crystal, system, functional, remark, result
"initially bare anatase TiO2(101), after adsorbing 7.8 HF per nm²", 1.16 nm² cell, r2SCAN+rVV10, "a rebuilt layer, which a real surface needn't reach; from a provisional projection", "⟨ICOHP⟩ of intact Ti–O back bonds, before modification, surface Ti sites taking up 1 added F -4.27 eV; mean ICOHP per intact Ti–O back bond in the modified surface, surface Ti carrying 1 added F -4.20 eV"
"rearranged, initially bare β-Ga₂O₃(010) with 5.1 O/nm² each replaced by 2 Br", 1.37 nm² surface cell, r2SCAN+rVV10, "a rebuilt layer, which a real surface needn't reach; from a provisional projection", "⟨ICOHP⟩ of intact Ga–O back bonds, before modification, surface Ga sites taking up 1 added Br -4.91 eV; mean ICOHP per intact Ga–O back bond in the modified surface, surface Ga carrying 1 added Br -5.02 eV"
"a rearranged form of amorphous InGaZnO4 with OH, after replacing 5.2 OH per nm² by F", 1.16 nm² cell, r2SCAN+rVV10, from a provisional projection; one patch of a glass that a learned potential made, "⟨ICOHP⟩ of intact Zn–O back bonds, before modification, surface Zn sites taking up 1 added F -1.56 eV; mean ICOHP per intact Zn–O back bond in the modified surface, surface Zn carrying 1 added F -1.61 eV"
previously adsorbate-free (110) face of rutile-structure SnO₂ in which 2 chlorine atoms take the place of each of 1.6 oxygen atoms per nm², 1.29 nm² surface cell, r2SCAN+rVV10, from a provisional projection; sensitive to the slab's thickness, "⟨ICOHP⟩ of intact Sn–O back bonds, before modification, surface Sn sites taking up 1 added Cl -4.54 eV; mean ICOHP per intact Sn–O back bond in the modified surface, surface Sn carrying 1 added Cl -4.61 eV"
"α-quartz SiO₂(0001) slab with 4.9 HCl adsorbed per nm² of its initially bare, Si–O–Si-bridged face", 1.44 nm² surface cell, r2SCAN+rVV10, "a rebuilt layer, which a real surface needn't reach; from a provisional projection", "⟨ICOHP⟩ of intact Si–O back bonds, before modification, surface Si sites taking up 1 added Cl -9.12 eV; mean ICOHP per intact Si–O back bond in the modified surface, surface Si carrying 1 added Cl -9.01 eV"
"initially bare amorphous HfO2, after adsorbing 2.5 HCl per nm²", 1.20 nm² cell, r2SCAN+rVV10, "a rebuilt layer, which a real surface needn't reach; from a provisional projection; one patch of a glass that a learned potential made", "⟨ICOHP⟩ of intact Hf–O back bonds, before modification, surface Hf sites taking up 1 added Cl -5.28 eV; mean ICOHP per intact Hf–O back bond in the modified surface, surface Hf carrying 1 added Cl -4.67 eV"